interstitial O₂ molecule in a-GaZnO with Ga:Zn = 1:2, charge 0, as a triplet O2 molecule, with O bonded to no metal, and O bonded to Zn at 2.49 Å | r2SCAN meta-GGA (remark: a learned potential made the glass) | r(O–O) 1.207 Å | highest defect-mode frequency in the harmonic, fixed-host approximation 1567 cm⁻¹ | average Bader effective charge of the O in question -0.03 e